{"formula": "lithium rhodium hydride (Li4RhH4)", "sg": "I4/m", "case": "(120)-oriented surface", "xc": "DFT (PBEsol)", "E_vac − E_F [eV]": 1.65}
{"formula": "FePt2", "sg": "I4/mmm", "case": "(001) surface", "xc": "DFT (r2SCAN)", "E_vac − E_F [eV]": 5.08}
{"formula": "hafnium iridium arsenide (HfIrAs)", "sg": "Pnma", "case": "(112)-oriented surface", "xc": "DFT (r2SCAN)", "E_vac − E_F [eV]": 4.28}
{"formula": "yttrium silicide (Y3Si4)", "sg": "Cmcm", "case": "(010)-oriented surface", "xc": "r2SCAN+rVV10", "E_vac − E_F [eV]": 3.07}
{"formula": "vanadium rhenium nitride (V3Re4N6)", "sg": "P-6m2", "case": "(0001)-oriented surface", "xc": "DFT (PBEsol)", "E_vac − E_F [eV]": 6.59}
{"formula": "Mn-Co-Ni-Al compound MnCo3NiAl5", "sg": "R3m", "case": "(11-20)-oriented surface", "xc": "DFT (r2SCAN)", "E_vac − E_F [eV]": 4.70}
{"formula": "Hf-Co-Ga compound HfCoGa5", "sg": "P4/mmm", "case": "(102)-oriented surface, NM calculation", "xc": "DFT (r2SCAN)", "E_vac − E_F [eV]": 4.35}
{"formula": "Sc2ZrGe3", "sg": "Cmcm", "case": "(010) surface", "xc": "DFT (r2SCAN)", "E_vac − E_F [eV]": 2.94}
{"formula": "titanium nitride (Ti29N35)", "sg": "P-1", "case": "(001)-oriented surface", "xc": "DFT (r2SCAN)", "E_vac − E_F [eV]": 3.83}
{"formula": "Rh-Ir compound Rh3Ir", "sg": "P6_3/mmc", "case": "(30-31)-oriented surface", "xc": "DFT (r2SCAN)", "E_vac − E_F [eV]": 5.14}
{"formula": "yttrium germanide (Y5Ge3)", "sg": "P6_3/mcm", "case": "(10-11)-oriented surface", "xc": "DFT (r2SCAN)", "E_vac − E_F [eV]": 3.09}
{"formula": "eta2-CuAl(010)", "xc": "DFT (r2SCAN)", "E_vac − E_F [eV]": 4.74}